First-principles data

wurtzite AlP [P63mc]; HSE06 hybrid DFT; computed smallest direct gap 3.232 eV; vs experiment: AlP (F-43m): smallest direct gap = 3.62 eV
Cs₄Si₂As₃P [Cm, #8]; DFT (PBEsol); volume 34.2 Å³ per atom
ZrGeSi [Fdd2], (010) surface, 11.4 Å film; optB88-vdW (remark: doubtful: it includes the strain energy of another functional's geometry); surface energy γ 1.71 J/m2
hcp Ni [P63/mmc], (10-10) surface, 12.9 Å film; DFT (PBE); ⟨dNN⟩ 2.452 angstrom; distance between the top and bottom atomic planes of the slab 11.26 angstrom; minimum distance between any two atoms 2.412 angstrom
ZrSnS₄ [P2/m, #10], 2D slab, 2-layer; PBE+D3(BJ); cleavage energy Ecl 0.37 J/m2
PdTa₂S₃TeSe₂, 2D slab; DFT (PBE); formation energy -0.70 eV/atom
Na₂Li₂ScNbN₄ [Pm, #6]; PET-OMat-S (machine-learned potential); formation energy -0.78 eV/atom
Sb₄Se₃Te₃, S_Te center (site 3 of 3) in a sheet, on 1 of 6 sublattice sites; PET-OMat-S (machine-learned potential); substitution energy -0.05 eV
Sc₄InN₅ [C2/m, #12], Oᵢ× center, supercell size: 30 atoms; HSE03; computed widest band gap in the vicinity of the Fermi level 1.929 eV; computed energy separation between the highest filled and lowest empty states 1.929 eV
BaFe₂Se₃ [Cmcm, #63], V_Se× center (4-fold site), supercell size: 24 atoms; DFT (PBEsol) (remark: doubtful); electronic DOS in a window of about ±0.4 eV centered on the Fermi energy 0.695 states/eV per atom; spin polarization P close to the Fermi level 2.03 %; net spin magnetization integrated over the cell 5.304 Bohr magnetons; maximum site-projected spin moment 2.299 Bohr magnetons
In5GaN6 [P31m], Sn substituting for In (site 2 of 2), 1 in 15; MS2 (remark: doubtful: it includes the strain energy of another functional's geometry); substitution energy 0.14 eV
monoclinic WP₂, Se_P center (8-fold site), on 1 of 24 sublattice sites; DFT (PBEsol); substitution energy 1.15 eV
body-centered tetragonal In; r2SCAN+D3(BJ); computed energy gap 0.00 eV; vs experiment: band gap = 0 eV (a metal, no gap)
Si₅C₃Ge₂ [R3m, #160], C_Si× center (site 5 of 5), supercell size: 30 atoms; DFT-LDA; average displacement of first-nearest-neighbor atoms away from the defect site -0.235 angstrom; maximum atomic displacement in the host lattice 0.253 angstrom
(11-20) β-KBiS₂ surface, 8.2 Å thin film; LAK; E_vac − E_CBM 2.17 eV
CsCl-type CsBr, Brᵢ× center, 32-atom supercell, Br-rich conditions; DFT (PBEsol); ΔEf 1.04 eV
(110) zircon-type ThSiO₄ surface, 5.0 Å thin film; r2SCAN meta-GGA; E_vac − E_CBM 2.71 eV
(110) BeTe surface [F-43m, #216], 5.9 Å thin film; revPBE; ionization potential 5.45 eV
zinc-blende ZnS [F-43m, #216]; PBE0@PBE; computed smallest direct gap 4.150 eV; vs experiment: band gap = 3.68 eV (zinc blende, direct, bulk)
CuS [Cmcm], (001) surface, 5.3 Å film; DFT (PBE) (remark: doubtful: it includes the strain energy of another functional's geometry); surface energy γ 0.39 J/m2
beta-InSe [P63/mmc], Sb substituting for Se, 1 in 16; optB88-vdW (remark: doubtful: the moment doesn't fit the electron count, so bands are partly filled on this k-mesh); net spin magnetization integrated over the cell 0.578 Bohr magnetons; maximum site-projected spin moment 0.121 Bohr magnetons
WSnSe4 [P-6m2]; PBE+D3(BJ); lattice parameter a 3.495 angstrom; cell length c 12.67 angstrom
Al₅InP₃As₃ [P1, #1]; GFN1-xTB (tight binding); volume 22.2 Å³ per atom
(110) C11b MoSi₂ surface, 13.5 Å thin film; PET-MAD-S 1.6 (machine-learned potential); surface energy γ 2.18 J/m2